{"compound": "C at the coincidence boundary between Rh (111) and Ti (0001)", "system": "most stable solute site, one solute atom every 1.00 nm², 16:13 match of surface cells, rotated 13.9°, Ti strained 1.6% and 1.6% in-plane", "method": "r2SCAN meta-GGA", "remark": "an idealized interface, with no sites tried inside the Ti; a lower structure may exist", "d_min(C-Rh) at the C solute [Å]": 2.00, "d_min(C-Ti) at the C solute [Å]": 2.17, "Voronoi volume V_V of solute C [Å^3]": 9.9}
{"compound": "C interstitial at the Σ3 (112)[1-10] symmetric tilt grain boundary in CsCl-type RhAl", "system": "preferred segregation site, areal solute density 1/0.87 nm⁻²", "method": "r2SCAN meta-GGA", "d_min(C-Rh) at the C solute [Å]": 1.96, "d_min(C-Al) at the C solute [Å]": 1.98, "atoms-in-molecules (AIM) charge of the C solute atom [e]": -2.08, "Voronoi volume V_V of solute C [Å^3]": 8.7}
{"compound": "C at the coherent interface of Rh(111) with Ru(0001)", "system": "most stable site, one solute atom per 0.75 nm², matched at 1:1 surface cells, rotated by 0°, Ru strained by -0.6% and -0.6%", "method": "r2SCAN meta-GGA", "remark": "an idealized interface, with no sites tried inside the Ru", "d_min(C-Rh) at the C solute [Å]": 1.99, "atoms-in-molecules (AIM) charge of the C solute atom [e]": -0.61, "Voronoi volume V_V of solute C [Å^3]": 8.0}